Computed values

According to r²SCAN, melt-quenched amorphous Fe69Ni21Zr10 (remark: a learned potential made the glass) has a specific heat capacity in the harmonic approximation at 100 K of 0.238 J g⁻¹ K⁻¹, a specific heat capacity in the harmonic approximation at 150 K of 0.315 J g⁻¹ K⁻¹, a specific heat capacity in the harmonic approximation at 200 K of 0.353 J g⁻¹ K⁻¹, a specific heat capacity in the harmonic approximation at 250 K of 0.374 J g⁻¹ K⁻¹, a specific heat capacity in the harmonic approximation at 300 K of 0.386 J g⁻¹ K⁻¹ and a specific heat capacity in the harmonic approximation at 400 K of 0.398 J g⁻¹ K⁻¹.
At the r²SCAN+rVV10 level, amorphous Ge19Se44Te37 (remark: a learned potential made the glass) shows a mass per unit volume of 4.843 g cm⁻³, a modulus of elasticity of 16.876 GPa, an average CN of 2.433, an average bond length of 2.519 angstrom and an energy of formation from the elements of -0.062 eV atom⁻¹.
According to r²SCAN, B substituting for Si (B_Si) in glassy Si36.36N18.18O45.45 (mean value for the sites sampled) (remark: the same calculation in HSE06 failed its lab check in oxides; a learned potential made the glass) has an ε(1-/0) − Ev of 0.98 eV.
According to r²SCAN+rVV10, glassy 52.7La2O3·27.5HfO2·19.8SiO2 (remark: a learned potential made the glass) has a specific heat capacity in the harmonic approximation at 500 K of 0.382 J g⁻¹ K⁻¹ and a specific heat capacity in the harmonic approximation at 600 K of 0.392 J g⁻¹ K⁻¹.